First-principles data

With PBE, we obtain for MoZrN₂ in No. 166 (ε_[11̄00] = +3%, uniaxial) a calculated band gap of 0.00 eV.

Calculations on WRu2Al in Fm-3m with optB88-vdW yield a calculated band gap of 0.00 eV.

Calculations on Ti₂ZrBa₃O₉ in No. 25 (+3.38% shear, axes [010] and [100]) with HSEsol (remark: doubtful: the cell may not be fully relaxed) yield a calculated band gap of 3.51 eV.

With HSE06@PBE, we obtain for HZO (HfZrO₄) in No. 11 ((001) in-plane biaxial strain of +2%, no out-of-plane cell relaxation) a calculated band gap of 6.22 eV.

Calculations on Ga₃InS₄ in No. 156 with LDA yield a calculated band gap of 1.21 eV.

With HSE06@PBE, we obtain for AuNaC₂N₂ in No. 148 (under biaxial strain of -0.5% in the (0001) plane) a calculated band gap of 1.99 eV.

With HSE06, we obtain for CrV₃O₈ in No. 65 a calculated band gap of 0.00 eV.

With revPBE, we obtain for W₂Ti in No. 65 (under biaxial strain of -1.5% in the (001) plane) a calculated band gap of 0.00 eV.

Calculations on Zr₃C in No. 167 (lattice fixed to that of Zr₃O) with r²SCAN yield a calculated band gap of 0.00 eV.

With HSE06+D3(BJ), we obtain for Hg₂Cd₄SSe₅ in No. 156 (under biaxial strain of -0.8% in the (112̄0) plane) a calculated band gap of 0.69 eV.

With r2SCAN+rVV10, we obtain for TaV2RuCN3 in P3m1 a calculated band gap of 0.00 eV.

With PBE, we obtain for CoY₆Br₁₀ in No. 2 (ε_[100] = -1%, uniaxial) (remark: doubtful: the cells may differ in a second way, such as a distortion that only some of them made, so their differences needn't come from the stated change) a calculated band gap of 0.00 eV.